Q: What does HSE06 hybrid DFT give for Mg on Ti's site in anatase TiO2 (I41/amd) (in its lowest form at each charge) (remark: not checked against measurements)?
A: The ΔV_rel (q = -2, EF = EV) is 3.6 Å³, the relaxation volume of the defect with charge -2, electron chemical potential at the CBM is 4.1 Å³, the biaxial strain coefficient of the formation energy ((001) plane, tensile strain positive) in charge state -2, Fermi energy at the valence-band maximum is -159 meV/% and the formation energy strain slope, uniaxial tension ∥ [100], q = -2, EF − E_VBM = 0 is -63 meV/%.

Task: estimate the harmonic transition-state theory on RPBE//rev-vdW-DF2 result for H transfer from Cu(acac)2* to the Cu(111) surface to give Cu(CH3C(O)CHC(CH2)O)(acac)* + H* (acac: acetylacetonate).
Answer: 300 °C reverse rate constant per site at unit coverages, log10(k/s⁻¹) 5.2 and log₁₀ of the surface reaction probability per collision from the gas phase at 300 °C -26.2